DFT results

(0 0 1) K2NiF4-type F4K2Mn surface, 6.6 Å thick | PBEsol | ionisation energy 2.00 eV
SeTeW [R3m], sheet, 3 monolayers | r2SCAN+D3(BJ) (remark: doubtful) | ionisation energy 3.54 eV
cotunnite-type CaH2 [Pnma], (100) surface, 14.8 Å film | PBE | ionisation energy 5.35 eV
(0 1 0) GeMgO6Sc2 surface [P21/c], 10.6 Å thick | LDA | ionisation energy 6.54 eV
BrCl5Cr2, sheet | PBEsol (remark: doubtful) | ionisation energy 6.29 eV
(0001) quartz-type GeO2 surface, 7.6 Å thick | PBE | ionisation energy 8.20 eV
CaBrCl [P2/m], (110) surface, 10.6 Å film | LDA | ionisation energy 6.84 eV
(1 1 0) F3ISn2 surface [Cmcm], 12.2 Å thick | PBE | ionisation energy 5.31 eV
(0 0 1) LiO2Sc surface [P41212], 6.6 Å thick | r2SCAN | ionisation energy 5.20 eV
GaTe [R3m], sheet, 2 layers | rev-vdW-DF2 (remark: doubtful) | ionisation energy 5.11 eV; vs expt.: GaTe (C2/m): ionisation energy = 4.95 eV
(0 1 0) AlGaIn3P5 surface [Cm], 8.1 Å thick | AM05 | ionisation energy 5.23 eV
(0 1 0) LiSbSe2 surface [P21/m], 17.2 Å thick | HSE06@PBE (remark: doubtful: the step to a band edge, which was taken from another method's bands, may not hold here) | ionisation energy 5.12 eV
AlIn3Ga2Se6, sheet | LAK (remark: doubtful) | ionisation energy 6.14 eV
S3SeW2 [Pm], sheet, 2 monolayers | PBE+D3(BJ) (remark: doubtful) | ionisation energy 4.83 eV
(0 0 1) MgO5Zr2 surface [Cmcm], 5.2 Å thick | PBEsol | ionisation energy 5.48 eV
(1 1 0) 3C-CSi surface [F-43m], 7.8 Å layer with hydrogen surface passivation | HSE06@PBE | ionisation energy 5.71 eV